Simulation summary

Task: estimate the DFT-r2SCAN result for GaZnCu2Ca (Imm2).
Answer: stiffness matrix element C11 103 GPa, stiffness matrix element C12 42.2 GPa, stiffness matrix element C13 81.4 GPa, stiffness matrix element C22 113 GPa, stiffness matrix element C23 66.9 GPa and stiffness matrix element C33 89.3 GPa